{"formula": "Sb₂S₃(100) grown on ZnF₂(100)", "xc": "r2SCAN+rVV10 with HSE06 band edges", "valence offset (film less substrate) [eV]": 3.22, "conduction offset (film less substrate) [eV]": -1.15}
{"formula": "Fm-3m YN(100) on P4mm BaTiO3(100)", "xc": "r2SCAN+rVV10 with HSE06 band edges", "valence offset (film less substrate) [eV]": 1.24, "conduction offset (film less substrate) [eV]": -0.980}
{"formula": "ML PbI₂ in contact with ZrTe₂", "xc": "r2SCAN+rVV10 with HSE06 band edges", "remark": "this method failed a lab check: a barrier's change between two contacts, against spectra", "hole barrier [eV]": 1.80}
{"formula": "InF₃(011̄2) grown on Se(101̄0), coincidence cell 2", "xc": "r2SCAN+rVV10", "work of separation [J/m²]": 0.350, "shortest distance across [Å]": 2.64, "interface dipole [eV]": 0.995}